When the MoSi₂ film grown by thermal ALD from sequential MoO₂Br₂ and SiH₃N(CH₃)₂ exposures, in that order, on Si-terminated tetragonal-phase MoSi₂(112) (doses: 10 Pa for 2 s then 100 Pa for 10 s, with 5 s purges) is calculated with a mean-field microkinetic model on RPBE//rev-vdW-DF2 (worse than guessing on published processes) (remark: this model missed its lab check; some by-products' volatility is assumed; saturation is unsure, as dense layers rebuild the surface; no growth of MoSi2, with solid SiO2 favoured; that may be false, as this functional puts deposition too far uphill; not yet steady), the net Mo deposition per ALD cycle at 100 °C is 0.011 atoms/nm², the net Si deposition per ALD cycle at 100 °C is -0.0099 atoms/nm², the net Mo deposition per ALD cycle at 200 °C is 0.00 atoms/nm², the net Si deposition per ALD cycle at 200 °C is 0.00 atoms/nm², the net Mo deposition per ALD cycle at 300 °C is 0.00 atoms/nm² and the net Si deposition per ALD cycle at 300 °C is 0.030 atoms/nm². We ran r2SCAN on r2SCAN+rVV10 geometries on a C atom (bonded to 3 H and N; one of 2 alike) of intact adsorbed Me2NNH2 on bare Cu(111) surface (1.14 nm⁻² coverage) (remark: the hole is probably overscreened in this small cell) and found that its Bader charge on C in the core-hole state, including the charge of the hole is -0.81 e and its gain in QTAIM electron population of the adsorbate due to the core hole (exaggerates the charge transfer) is 0.44. We ran ωB97M-V//ωB97X-D3(BJ) on gaseous Y(MeCp)3 (name: tris(methylcyclopentadienyl)yttrium) (remark: more diffuse functions might bind the anion more) and found that its Y 4d contribution to the orbital occupied by the extra electron at the optimized anion geometry is 53 %, its C 2p contribution to the orbital occupied by the extra electron at the optimized anion geometry is 17 %, its Y 5s contribution to the orbital occupied by the extra electron at the optimized anion geometry is 17 %, its weight of the relaxed anion's excess-electron orbital outside the span of the occupied free-atom shells is 11 % and its rms radius of the added electron's orbital at the anion equilibrium geometry is 2.4 Å. We ran PBEsol ΔSCF on r2SCAN+rVV10 geometries on a surface Rh atom (bonded to 9 Rh, and to C of the adsorbate; 0.2 Å above the adsorbate-free surface's top heavy atom; one of 2 alike) beside intact adsorbed aniline on bare Rh(111) (coverage 1.01 per nm²) (remark: its lab check passed, but had no case like this) and found that its Rh 3d5/2 core-electron binding energy (CEBE) from EF on a scale anchored to one measured line is 306.84 eV and its Rh 3d5/2 CLS relative to the substrate component is -0.38 eV.